DFT results

When CH/Ru(0001) is calculated with rev-vdW-DF2, the adsorbate net charge from Bader charge analysis is -0.51 e, the ΔΦ_ads at an area of 1.02 nm² per adsorbate is -0.15 eV and the harmonic ν_max of the adsorbate is 2952 cm⁻¹.
When ZrCp2Cl2 adsorbed on α-cristobalite SiO2(101) with 4.9 single silanols per nm² (adsorbed as the whole molecule, 0.61 per square nanometre) is calculated with r2SCAN+rVV10, the Q_Bader(adsorbate), net is 0.06 e and the adsorbate-induced shift of the vacuum level is -0.25 eV.
We ran rev-vdW-DF2 on H2 adsorbed on Al-terminated RuAl(100) precovered with 1.9 tmm per nm² (1.07 nm² cell, tmm: trimethylenemethane) and found that its adsorbate net charge from Bader charge analysis is -0.02 e, its ΔΦ (after minus before adsorption) is -0.02 eV and its harmonic ν_max of the adsorbate is 4238 cm⁻¹.
When Ti(N(CH3)2)2Cp adsorbed on Al-terminated γ-TiAl(110) is calculated with rev-vdW-DF2, the adsorbate net charge from Bader charge analysis is -0.68 e, the ΔΦ_ads at an area of 1.83 nm² per adsorbate is -0.66 eV and the harmonic ν_max of the adsorbate is 3161 cm⁻¹.
We ran rev-vdW-DF2 on OOH/Cu(111) and found that its adsorbate net charge from Bader charge analysis is -0.65 e, its ΔΦ_ads at an area of 0.9 nm² per adsorbate is -0.16 eV and its harmonic ν_max of the adsorbate is 3559 cm⁻¹.
We ran r2SCAN+rVV10 on ZrCp2Cl2 adsorbed on hydroxylated α-Al2O3(0001), with 15.3 bridging OH per nm² (coverage 0.73 per nm², intact) and found that its Q_Bader(adsorbate), net is 0.00 e and its adsorbate-induced shift of the vacuum level is 0.62 eV.
When HCl adsorbed on amorphous Si3N4 with 4.3 NH2 and 4.3 NH per nm² (coverage 0.86 per nm², intact) is calculated with r2SCAN+rVV10 (remark: one small patch, and a learned potential made the glass; the surface is metastable, as it has a lower form; at best metastable, as a reacted form is lower in r2SCAN+rVV10), the Q_Bader(adsorbate), net is 0.00 e and the adsorbate-induced shift of the vacuum level is -0.18 eV.
When CH2CH2I on Mo(110) with 2.7 preadsorbed CH2CHCH2 per nm² (periodic surface cell of 1.12 square nanometres) is calculated with rev-vdW-DF2, the adsorbate net charge from Bader charge analysis is -0.67 e, the ΔΦ (after minus before adsorption) is 0.63 eV and the harmonic ν_max of the adsorbate is 3106 cm⁻¹.
We ran rev-vdW-DF2 on Si2H6 on Rh(111) with 4.0 preadsorbed Cl atoms per nm² (periodic surface cell of 1.01 square nanometres) (remark: it may split as it lands) and found that its adsorbate net charge from Bader charge analysis is 0.11 e, its ΔΦ (after minus before adsorption) is -0.35 eV and its harmonic ν_max of the adsorbate is 2175 cm⁻¹.
We ran r2SCAN+rVV10 on Hf(NMe2)4 adsorbed on GaN(0001), with NH2 on three in four of the top Ga atoms and NH3 on the rest (adsorbed as the whole molecule, 0.95 per square nanometre) (remark: the slab has an unscreened polarization field) and found that its Q_Bader(adsorbate), net is 0.00 e and its adsorbate-induced shift of the vacuum level is -0.13 eV.
When NH2/Ni(111) is calculated with rev-vdW-DF2, the adsorbate net charge from Bader charge analysis is -0.33 e, the ΔΦ_ads at an area of 0.85 nm² per adsorbate is -0.54 eV and the harmonic ν_max of the adsorbate is 3402 cm⁻¹.
We ran r2SCAN+rVV10 on CH4 precursor or reactant on an unpassivated β-Ga2O3(010) surface (adsorbed as the whole molecule, 0.73 per square nanometre) (remark: the surface is metastable, as it has a lower form) and found that its Q_Bader(adsorbate), net is 0.04 e and its adsorbate-induced shift of the vacuum level is -0.33 eV.
When Si2Cl6 adsorption on isolated single-layer h-BN without a substrate (adsorbed as the whole molecule, 0.74 per square nanometre) is calculated with r2SCAN+rVV10, the Q_Bader(adsorbate), net is -0.01 e and the adsorbate-induced shift of the vacuum level is -0.01 eV.
We ran rev-vdW-DF2 on Ti(CH3NCH2)(N(CH3)2)/TiN(100) (N/Ti termination) and found that its adsorbate net charge from Bader charge analysis is -0.17 e, its ΔΦ_ads at an area of 1.07 nm² per adsorbate is -0.12 eV and its harmonic ν_max of the adsorbate is 2998 cm⁻¹.
We ran r2SCAN+rVV10 on ZrCl4 adsorbed on bare monoclinic HfO2(-111) (coverage 0.76 per nm², intact) (remark: partly dissociated, with a bond stretched by over 18%) and found that its Q_Bader(adsorbate), net is -0.22 e and its adsorbate-induced shift of the vacuum level is 0.79 eV.
When EtSH adsorbed on bare bixbyite In2O3(111) (adsorbed as the whole molecule, 0.56 per square nanometre) is calculated with r2SCAN+rVV10 (remark: at best metastable, as a reacted form is lower in r2SCAN+rVV10), the Q_Bader(adsorbate), net is 0.08 e and the adsorbate-induced shift of the vacuum level is -0.33 eV.
We ran rev-vdW-DF2 on CH3O on Ir(111) with 11.6 preadsorbed F atoms per nm² (periodic surface cell of 1.03 square nanometres) and found that its adsorbate net charge from Bader charge analysis is -0.22 e, its ΔΦ (after minus before adsorption) is -0.73 eV and its harmonic ν_max of the adsorbate is 3064 cm⁻¹.
We ran r2SCAN+rVV10 on Al(CH3)3 on a clean Nb(110) slab (adsorbed as the whole molecule, 0.81 per square nanometre) (remark: at best metastable, as a reacted form is lower in r2SCAN+rVV10) and found that its Q_Bader(adsorbate), net is -1.28 e and its change in surface work function due to the adsorbate is -0.47 eV.
When CH3CH2CH2C adsorbed on Si-terminated C54-TiSi2(111) is calculated with rev-vdW-DF2, the adsorbate net charge from Bader charge analysis is -1.72 e, the ΔΦ_ads at an area of 1.36 nm² per adsorbate is -0.22 eV and the harmonic ν_max of the adsorbate is 3010 cm⁻¹.
We ran rev-vdW-DF2 on adsorbed NO on CoSi(100) (mixed Co/Si termination, 15.4 Si/nm² preadsorbed) (periodic surface cell of 1.17 square nanometres) (remark: the surface itself rearranges) and found that its adsorbate net charge from Bader charge analysis is -2.32 e, its ΔΦ (after minus before adsorption) is 0.13 eV and its harmonic ν_max of the adsorbate is 829 cm⁻¹.
When B2H6 on hydroxyl-covered wurtzite ZnO (10-10) with μ1-OH, bridging OH and H2O densities of 3.0, 3.0 and 3.0 nm⁻², respectively (adsorbed as the whole molecule, 0.75 per square nanometre) is calculated with r2SCAN+rVV10 (remark: at best metastable, as a reacted form is lower in r2SCAN+rVV10), the Q_Bader(adsorbate), net is 0.00 e and the adsorbate-induced shift of the vacuum level is 0.01 eV.
We ran r2SCAN+rVV10 on Ti(OMe)4 adsorbed on Si(100)-(2×1), with one Cl on each dimer atom (adsorbed as the whole molecule, 0.85 per square nanometre) (remark: at best metastable, as a reacted form is lower in r2SCAN+rVV10) and found that its Q_Bader(adsorbate), net is 0.00 e and its adsorbate-induced shift of the vacuum level is -0.38 eV.
When ClF3 adsorbed on a free sheet of graphene (coverage 0.77 per nm², intact) is calculated with r2SCAN+rVV10, the Q_Bader(adsorbate), net is -0.16 e and the change in surface work function due to the adsorbate is 0.94 eV.
We ran r2SCAN+rVV10 on Mo(CO)6/Pt(111), clean surface (adsorbed as the whole molecule, 0.94 per square nanometre) (remark: the program warned about an electronic state; at best metastable, as a reacted form is lower in r2SCAN+rVV10) and found that its Q_Bader(adsorbate), net is 0.10 e and its change in surface work function due to the adsorbate is -0.13 eV.